DFT results

a-InGaZnO₄ obtained at a quenching rate of 3 K ps⁻¹, O atom (bonded to 1 In, 1 Ga and 2 Zn at 1.84 to 2.20 Å), pristine, quenched model 8 by r²SCAN with semicore states (remark: such values missed their lab check; a learned potential made the glass) → ¹⁷O NMR quadrupolar coupling parameter C_Q 3.80 MHz